Simulation summary

[SevenNet-l3i5 (machine-learned potential)] Ca3Al3Si2NbO14 (space group No. 150): elastic constant C44 = 38.74 GPa, Poisson's ratio (Hill average) = 0.317, longitudinal speed of sound in a polycrystal = 6.806 km/s, transverse speed of sound in a polycrystal = 3.525 km/s, elastic Debye temperature = 509.0 K
[PBEsol] Pd2AgSn intermetallic (space group No. 225): elastic constant C44 = 72.43 GPa, Poisson's ratio (Hill average) = 0.425
[MACE-MPA-0 (machine-learned potential)] CaMg2Ni2 intermetallic (space group No. 139): elastic constant C44 = 26.92 GPa, Poisson's ratio (Hill average) = 0.301, longitudinal speed of sound in a polycrystal = 5.053 km/s, transverse speed of sound in a polycrystal = 2.696 km/s, elastic Debye temperature = 333.7 K
[PET-OMat-S (machine-learned potential)] IrAlCu2 intermetallic (space group No. 99): elastic constant C44 = 98.08 GPa, Poisson's ratio (Hill average) = 0.322
[PBEsol+SOC] ZrAgZn2 intermetallic (space group No. 225): elastic constant C44 = 61.60 GPa, Poisson's ratio (Hill average) = 0.332, longitudinal speed of sound in a polycrystal = 4.622 km/s, transverse speed of sound in a polycrystal = 2.319 km/s, elastic Debye temperature = 306.1 K
[PET-OMat-S (machine-learned potential)] ordered Ta0.5Nb1.5CAs (space group No. 156): elastic constant C44 = 158.6 GPa, Poisson's ratio (Hill average) = 0.241, longitudinal speed of sound in a polycrystal = 6.413 km/s, transverse speed of sound in a polycrystal = 3.747 km/s, elastic Debye temperature = 506.8 K
[MACE-MPA-0 (machine-learned potential)] V2CO (space group P4/mmm) (remark: not the ground state): elastic constant C44 = 68.77 GPa, Poisson's ratio (Hill average) = 0.265, longitudinal speed of sound in a polycrystal = 7.169 km/s, transverse speed of sound in a polycrystal = 4.052 km/s, elastic Debye temperature = 606.4 K
[PET-OMAD-S (machine-learned potential)] hafnium telluride HfTe (space group No. 187): elastic constant C44 = 113.1 GPa, Poisson's ratio (Hill average) = 0.241, longitudinal speed of sound in a polycrystal = 4.323 km/s, transverse speed of sound in a polycrystal = 2.526 km/s, elastic Debye temperature = 294.3 K
[GAM] ordered In0.4Ga0.2Al0.4Sb (space group No. 160): elastic constant C44 = 20.93 GPa, Poisson's ratio (Hill average) = 0.237, Vickers hardness (empirical estimate) = 3.561 GPa, longitudinal speed of sound in a polycrystal = 3.811 km/s, transverse speed of sound in a polycrystal = 2.238 km/s, elastic Debye temperature = 228.1 K
[PET-OMat-S (machine-learned potential)] tantalum titanium nitride Ta2TiN3 (space group No. 190): elastic constant C44 = 166.1 GPa, Poisson's ratio (Hill average) = 0.251, longitudinal speed of sound in a polycrystal = 6.610 km/s, transverse speed of sound in a polycrystal = 3.811 km/s, elastic Debye temperature = 563.4 K
[MACE-MPA-0 (machine-learned potential)] YCuIn (space group P63/mmc): elastic constant C44 = 33.68 GPa, Poisson's ratio (Hill average) = 0.266, longitudinal speed of sound in a polycrystal = 3.884 km/s, transverse speed of sound in a polycrystal = 2.192 km/s, elastic Debye temperature = 259.3 K
[MACE-MPA-0 (machine-learned potential)] scandium zirconium gallium nitride Sc2ZrGaN (space group No. 123): elastic constant C44 = 85.57 GPa, Poisson's ratio (Hill average) = 0.215, longitudinal speed of sound in a polycrystal = 6.662 km/s, transverse speed of sound in a polycrystal = 4.012 km/s, elastic Debye temperature = 514.2 K
[MACE-MPA-0 (machine-learned potential)] lanthanum gold oxide La2AuO2 (space group No. 139): elastic constant C44 = 20.68 GPa, Poisson's ratio (Hill average) = 0.300
[PET-OMAD-S (machine-learned potential)] PbSrSSe (space group No. 160): elastic constant C44 = 39.51 GPa, Poisson's ratio (Hill average) = 0.272, longitudinal speed of sound in a polycrystal = 3.723 km/s, transverse speed of sound in a polycrystal = 2.084 km/s, elastic Debye temperature = 227.9 K
[PET-OMat-S (machine-learned potential)] ScTiPt2 (space group P4/mmm) (remark: doubtful: the cell is unstable against strain in DFT): elastic constant C44 = 42.19 GPa, Poisson's ratio (Hill average) = 0.397
[PET-OMat-S (machine-learned potential)] Mg2Hg5STe6 (space group R3m): elastic constant C44 = 11.91 GPa, Poisson's ratio (Hill average) = 0.327, longitudinal speed of sound in a polycrystal = 2.849 km/s, transverse speed of sound in a polycrystal = 1.446 km/s, elastic Debye temperature = 147.9 K